DFT results

At the r2SCAN level, Ba2In3Ga4Ge (P-4m2, #115) shows a nearest neighbours (In–Ga) of 2.73 Å, a nearest neighbours (Ga–Ge) of 2.77 Å and a nearest neighbours (Ba–In) of 3.65 Å. At the r2SCAN+U level, Zn2CrO4 (Imma, #74) shows a site moments (Cr) of 1.91 μB. At the r2SCAN level, TiPt2Cu (I4/mmm, #139) shows a resistivity times mean free path along worst axis of 18.2 ×10⁻¹⁶ Ω m². According to r2SCAN, Y2TiRh5B2 (P4/mbm, #127) has an interband ε2 (3 eV) of 18 and an interband ε2 (5 eV) of 11. According to r2SCAN, CrPd6Al (Cmmm, #65) has a net magnetic moment of 0.0 μB per atom. According to r2SCAN, Co8NiSi4B2 (I-42m, #121) has a nearest neighbours (B–B) of 2.09 Å, a nearest neighbours (Co–B) of 2.12 Å and a nearest neighbours (Ni–Si) of 2.26 Å. At the r2SCAN+rVV10 level, Cs2CeIn2As4 (C2/m, #12) shows a band centre from the valence band top (filled shells, In 5s) of -5.88 eV, an electrons per atom (filled shells, In 5p) of 1.7, an electrons per atom (filled shells, As 4s) of 1.6, a band centre from the valence band top (filled shells, As 4s) of -9.78 eV, an electrons per atom (filled shells, As 4p) of 3.9 and a band centre from the valence band top (filled shells, As 4p) of -1.69 eV. At the r2SCAN+rVV10 level, C13H15NO5 (P-1, #2) shows an electrons per atom (filled shells, N 2p) of 3.4 and a band centre from the valence band top (filled shells, N 2p) of -7.10 eV. According to r2SCAN, V4Rh5Pt4 (I4/m) has an electrons per atom (filled shells, V 3d) of 3.8, a band centre from the Fermi level (filled shells, V 3d) of -2.36 eV, an electrons per atom (filled shells, Rh 4d) of 8.2, a band centre from the Fermi level (filled shells, Rh 4d) of -3.14 eV, an electrons per atom (filled shells, Pt 5d) of 8.9 and a band centre from the Fermi level (filled shells, Pt 5d) of -3.97 eV. According to r2SCAN+rVV10, C22H24O16Sm2 (P-1, #2) has a bulk modulus of 31 GPa. According to r2SCAN, Ca2Ir2P (C2/c, #15) has a plasma frequency of 2.33 eV, a rms Fermi velocity of 3.97 ×10⁵ m/s, a resistivity times mean free path of 40.9 ×10⁻¹⁶ Ω m², a lowest plasma frequency of 1.28 eV, a highest plasma frequency of 3.47 eV and a resistivity times mean free path along best axis of 20.4 ×10⁻¹⁶ Ω m². According to r2SCAN+rVV10, AlPSe3S (P1, #1) has an electron mass (at 12° from the normal to the ab plane) of 0.50 m_e, an electron mass (at 20° from a) of 0.76 m_e and an electron mass (at 20° from b) of 0.81 m_e.